First-principles data

formula  symmetry  case  functional  remark  result
VSi₂ (vanadium disilicide)  P6₂22, #180  diffusion of interstitial hydrogen  PBEsol on rescaled r2SCAN geometries  not checked against measurements  E_m (3D diffusion, without ZPE) 0.55 eV; E_m for 3D diffusion (incl. r2SCAN ZPE) 0.54 eV
a-InGaZnO₄ obtained at a quenching rate of 270 K ps⁻¹  -  In atom (with a share of the trapped electrons; neighbours O at 2.16, 2.18, 2.18 and 2.25 Å; nearest metal In at 2.89 Å; 2.48 Å from the defect) at an O vacancy holding one H (charge -1; as H on metal; the missing O was bonded to 1 In and 2 Ga; nearest metals Ga at 1.7 Å, Ga at 1.8 Å, In at 2.5 Å, Ga at 3.4 Å and Zn at 3.4 Å)  r2SCAN ΔSCF  not checked against measurements; a learned potential made the glass; metals trap two of the electrons, and in HSE06 such forms are almost never as stable as charge +1; includes a lasting rearrangement of the glass; without the cell's charged background, about 0.2 eV higher per unit of positive charge  E_B(In 3d) − ⟨E_B(In 3d, defect-free film)⟩ 0.30 eV
argutite (germanium(IV) oxide)  -  substitutional tungsten on the germanium site (WGe), ground-state configuration in each charge state  HSE06 hybrid DFT  the supercell may bias an open shell's anisotropy; not checked against measurements  dE_f/dε for biaxial strain in the (001) plane, tension positive, q = 0 -80 meV/%; strain coefficient of the formation energy for uniaxial stress along [100], tension positive, charge state q = 0 -22 meV/%
freestanding (010)-oriented HfO₂ thin film 6 cation layers thick, cut from the ferroelectric orthorhombic Pca2_1 phase  -  bare 1×2 slab, polar axis along c  PBEsol on r2SCAN+rVV10 geometries  not checked against measurements  surface energy σ (mean of both faces) 1.92 J/m2; energy measured from that of the bulk P21/c monoclinic structure 584.4 meV per cation; parent bulk phase energy with the monoclinic (P21/c) bulk set to zero 60.0 meV per cation; absolute vacuum-level difference between the two surfaces 0.00 eV